Calculated properties

Compound; Space group; System; Theory; κL along a in a single 100 nm grain [W/m·K]; Intragrain lattice thermal conductivity along b for a grain size of 100 nm [W/m·K]; κL ∥ c (within one 100 nm grain) [W/m·K]
Ba3MnHf2O9; P-3m1; at 600 K; r2SCAN+U; 3.1; 3.1; 3.0
CoSnF6; R-3; at 300 K; r2SCAN+U; 3.9; 3.9; 5.2
Ba6Zn6ZrS14; I4/mcm; at 600 K; r2SCAN+rVV10; 0.51; 0.51; 0.98
mawsonite (Cu6Fe2SnS8); -; at 300 K; DFT (r2SCAN); 2.0; 2.0; 2.1
trilithium tantalate; C2/m; at 300 K; DFT (r2SCAN); 2.4; 9.4; 3.2
Ba7Cr(BO3)6; P-1; at 300 K; r2SCAN+U; 0.96; 0.99; 1.0
SrAl2Sb2; R-3m; at 600 K; r2SCAN+rVV10; 3.8; 3.8; 3.1
NASICON-type CsZP; -; at 300 K; DFT (r2SCAN); 1.7; 1.7; 1.9